Calculated properties

compound & space group & functional & magnetic moment [μB/atom] \\
\hline
VMn3O6 & Cmmm & PBE+U & 1.4 \\